gaseous Hf(MeCp)Me(OMe), name: methoxo(methyl)(methylcyclopentadienyl)hafnium; binary-encounter-Bethe (BEB) theory on G0W0 levels//ωB97X-D3(BJ) (remark: not checked against measurements); total electron-impact ionization cross section at the peak 29.1 Å²; electron impact energy at maximum σ_ion 70 eV
gaseous SnClI3, name: chlorotriiodotin; binary-encounter-Bethe (BEB) theory on G0W0 levels//ωB97X-D3(BJ) (remark: this method missed its lab check); total electron-impact ionization cross section at the peak 23.2 Å²